Simulation summary

Formula; Space group; Case; Method; Remark; Result
Ra2TeH2; -; (101) surface slab, around 8 Å in thickness, indices relative to the ordered structure's axes; HSE06; -; ionization potential 3.02 eV
ULa2O6; P-3m1; (11-20) surface, 3.9 Å film; PBEsol; -; surface energy 0.68 J/m2
tetragonal ZrTiGe2Te2; P4mm; V_Ge⁰ center, 24-atom supercell, referenced to the pure elements; SevenNet-0+D3(BJ) (machine-learned potential); -; formation energy 1.52 eV
21R-silicon carbide; -; Na_Si center (site 6 of 7), x_Na = 14.3%; PBEsol; doubtful: the moment doesn't fit the electron count, so bands are partly filled on this k-mesh; calculated gap between filled and empty levels 0.000 eV
monoclinic Li2CrCl4; C2/c; O_i⁰ center, 28 atoms/cell; TPSS; "not the ground state; doubtful"; "net spin moment of the cell 1.945 μB; largest spin moment on one atom 3.660 μB"
Ir2Pt; -; (010) surface slab, ~12 Å thick, outermost Ir replaced by Rh; TM; -; density of states within about 0.2 eV of the Fermi level 1.155 states/eV per atom
rhombohedral HfTiNi2Si2; R3m; -; MACE-MPA-0 (machine-learned potential); -; "shear modulus (Hill average) 74.52 GPa; Young's modulus (Hill average) 192.2 GPa; elastic constant C11 256.3 GPa; elastic constant C12 103.6 GPa; elastic constant C13 98.54 GPa; elastic constant C33 258.2 GPa"
tetragonal GaAl2AsSb2; I-4m2; (100) surface plane, 10.6 Å thick; HISS; doubtful: it includes the strain energy of another functional's geometry; surface energy 0.69 J/m2
tetragonal Pt3AuZn4; P4/mmm; -; PBEsol; -; "density of states within about 0.2 eV of the Fermi level 0.245 states/eV per atom; shear modulus (Hill average) 56.58 GPa; Young's modulus (Hill average) 153.8 GPa; elastic constant C11 276.4 GPa; elastic constant C12 125.0 GPa; elastic constant C13 158.6 GPa"
Ag3ClF5; Imm2; -; SCAN+rVV10; -; density of states within about 0.4 eV of the Fermi level 0.617 states/eV per atom
tetragonal KNaNbOF5; P4/nmm; (100) surface plane, 11.9 Å thick; HSE06; -; ionization potential 9.31 eV
BaCeN2; P63/mmc; neutral Ce vacancy, 32-atom cell; PBEsol; -; "mean outward shift of the defect site's first shell of neighbours 0.322 Å; largest shift of a host atom 0.324 Å"
tetragonal CoSn4; P4/nbm; -; r²SCAN; -; volume 22.3 Å³/atom
tetragonal Fe4Co4Ni5; I4/m; (100) surface plane, 8.9 Å thick; MEAM (force field); -; surface energy 2.27 J/m2
monoclinic InAl4P2Sb3; Cm; -; r²SCAN; -; hole mass (harmonic mean over directions) 0.339 m_e
rhombohedral BaLaNO; R3m; (11-20) surface plane, 11.3 Å thick; PBEsol+D3; -; electron affinity 1.20 eV
Mg5Zn; R32; (10-10) surface, 7.7 Å film; PBEsol; -; work function 3.67 eV
monoclinic Hf4Sn4Ge8SO31; Cm; -; HSE06; -; "calculated widest gap near the Fermi level 2.574 eV; calculated gap between filled and empty levels 2.574 eV"
monoclinic Ba3Ga2Si4; C2/m; Sn_Ga center, 1 of 6 replaced; r²SCAN; -; "lattice constant a 12.70 Å; lattice constant b 4.230 Å; lattice constant c 8.913 Å; mean distance from the doped site to its 3 nearest neighbours 2.638 Å; change in volume per atom 2.026 %"
trigonal Y2Pt4InGa; P-3m1; (10-10) surface plane, 11.5 Å thick; v2-sregTM; -; work function 3.78 eV
TaSn2; P6422; (0001) surface, 12.3 Å film; HSE06; doubtful: it includes the strain energy of another functional's geometry; surface energy 1.41 J/m2
trigonal KAsSeO6; P312; -; PBEsol; -; formation energy -1.22 eV/atom
Ta2WMoS8; P3m1; neutral W-on-Ta antisite (site 1 of 2), 48-atom cell, from the pure elements; HSE06+D3(BJ); doubtful: it includes the strain energy of another functional's geometry; formation energy 0.83 eV
hexagonal Sr2Mg6Zn3; P-62m; -; MACE-MPA-0 (machine-learned potential); -; "elastic constant C44 19.42 GPa; Poisson's ratio (Hill average) 0.307; longitudinal speed of sound in a polycrystal 3.943 km/s; transverse speed of sound in a polycrystal 2.079 km/s; elastic Debye temperature 233.0 K"